Computed values

Fe2Pt (P-3m1), at p = 20 GPa by PBEsol+DMFT => max. long-lived d moment (PM state) 2.341 μ_B, max. instantaneous d moment 2.622 μ_B
Ge20H46N2O2Zn2 (P-1) by HSE06+D3 => calculated min. direct gap 3.884 eV
NiCuH6 (R-3) by RPA@r²SCAN => formation energy 0.46 eV per atom
MgK2SiTeSe3 (Cm) by DFT (r2SCAN) => electron effective mass 0.53 m0
Au2SnSb (P-6m2) by hybrid DFT (HSE06) => density of states within about 0.2 eV of the Fermi energy 0.348 states/eV per atom
Cs2Ag2NiPdSe4 (Pmm2) by hybrid DFT (HSE06) => electron effective mass 0.31 m0
SiGe2 (C222_1) by SevenNet-0 (machine-learned potential) => G_VRH 16.01 GPa, E_Hill 43.42 GPa, Hill-averaged Poisson ratio 0.356, estimated Vickers hardness (empirical correlation) 2.418 GPa, polycrystalline longitudinal sound velocity 3.977 km s⁻¹, polycrystalline transverse sound velocity 1.881 km s⁻¹
MgSnN2O8 (C2/m) by MACE-MPA-0+D3(BJ) (machine-learned potential) => volume per atom 10.6 Å3/atom
CrCd3 (Pm-3m) by DFT-PBEsol (remark: not the ground state) => lowest Γ-point phonon frequency excluding acoustic modes (imaginary reported as negative) 92.52 cm^-1
PbTaNO2 (P4/mmm) by DFT (r2SCAN) => K_0 217 GPa
HfSn2S6, two-dimensional structure, +4.8% in-plane biaxial strain by DFT (LDA) (remark: doubtful) => harmonic average of the effective mass of holes over crystal directions 1.376 m0
SnPtS4 (P-4m2), uniaxial strain ∥ [001]: +3% by DFT (r2SCAN) => elastic strain energy 3.583 meV per atom, σ_uniaxial (tensile > 0) 1.800 GPa
BeZnSeTe (Ima2) by hybrid DFT (HSE06) => energy relative to the ordered Pmm2 structure 2.480 meV per atom, harmonic average of the effective mass of holes over crystal directions 0.305 m0
Bi3GaS3Te3 (Pm), (001) in-plane biaxial strain of +1.2% by evGW0@r²SCAN => calculated VBM–CBM gap 1.14 eV
Y4CoIrPd (P2/m) by HSEsol+SOC => density of states within about 0.4 eV of the Fermi energy 0.418 states/eV per atom
Sr2Ca2Sb2S (I4/mmm) by DFT-PBEsol => lowest Γ-point phonon frequency excluding acoustic modes (imaginary reported as negative) 47.17 cm^-1